Calculated properties

r2SCAN meta-GGA predicts that La substituting for Ti at the interface between Ti3SiC2(0001) and 4H-SiC(0001) (3.05 × 10¹⁴ atoms per square centimeter) (remark: a lone dopant may differ; an idealized interface; this method failed its lab check on Si and Ge) has an energy relative to the main interface site (in place of Ti, in the first atomic layer of Ti3SiC2) of 0.00 eV and an energy relative to the main interface site (in place of Ti, in the interior of Ti3SiC2) of -0.53 eV.

r2SCAN meta-GGA gives the c-BN(001)–Y2In interface an interface energy of 1.25 J/m².

r2SCAN+rVV10 gives Fm-3m BaF2(111) on Fm-3m Al(111) (remark: this method missed its lab check) an electronic permittivity of the film along the normal of 2.30.

r2SCAN meta-GGA predicts that the W3Al/amorphous HfSiO4 interface (remark: a learned potential made the glass) has a work function of the parted electrode of 4.195 eV and a unrelaxed work of separation of 1.487 J/m².

r2SCAN+rVV10 with HSE06 band edges predicts that Ni(001)/Si2N2O(110) has an electron barrier of 4.09 eV.

r2SCAN+rVV10 predicts that rhombohedral MgPSe3(0001) on top of hexagonal GaN(0001)A has a work of separation of 1.00 J/m², a shortest distance across of 1.61 Å and an interface dipole of -0.24 eV.

a dielectric-dependent hybrid + spin-orbit coupling gives the Ba0.5Sr0.5HfO3/La0.5Bi0.5ScO3 heterojunction (substrate: Ba0.5Sr0.5HfO3(001)) (remark: this method failed a lab check: barrier for electrons) an electron barrier from the first layer into the second of -0.907 eV.

HSE06 + spin-orbit coupling gives InAs/In0.625Ga0.375As0.9375P0.0625 on InAs(110) an electron barrier from the first layer into the second of -0.067 eV, a hole barrier from the first layer into the second of -0.092 eV, a computed first layer's gap of 0.300 eV and a computed second layer's gap of 0.141 eV.

r2SCAN+rVV10 with HSE06 band edges predicts that I4/mmm WSi2(101) on R-3m Bi2Se3(0001) (remark: this method failed a lab check: a barrier's change between two metals on one substrate) has a hole barrier of 0.86 eV.

r2SCAN with hybrid band edges predicts that the amorphous Al0.6Ga0.4O1.5/4H-SiC interface (remark: a learned potential made the glass; this method failed a lab check: barrier for electrons) has an electron barrier of -0.139 eV.

r2SCAN with HSE06 band edges predicts that the AlGaN2(0001)–Sb interface (remark: this method failed its lab check) has an electron barrier of 1.34 eV and a hole barrier of 2.84 eV.

r2SCAN+rVV10 gives F-43m GaSb(110) on I-42d ZnSnAs2(110) a work of separation of 1.48 J/m², a shortest distance across of 2.43 Å and an interface dipole of -0.16 eV.

r2SCAN+rVV10 gives Tl(0001)/ZrSi(111) a work of separation of 1.37 J/m², a work of adhesion (at most twice the metal's surface energy) of 0.94 J/m², a contact angle of 0 degrees and a spacing of 1.88 Å.

r2SCAN+rVV10 gives bilayer Nb3GeTe6 a normal stiffness of 61.7 GPa/nm, a shear stiffness of 16.9 GPa/nm and a gap between the layers' outermost nuclei of 3.307 Å.

r2SCAN+rVV10 predicts that the tetragonal ZnGeP2(101)/tetragonal ZnSiAs2(101) heterointerface, lattice match 2 (remark: not checked against measurements) has a valence offset (film less substrate) of -0.22 eV and a conduction offset (film less substrate) of -0.15 eV.

r2SCAN+rVV10 predicts that Mn5Si3-type Y5Si3(0001) on top of rhombohedral Pt2Te3(0001) has a work of separation of 1.75 J/m², a shortest distance across of 2.93 Å and a contact potential of -2.14 eV.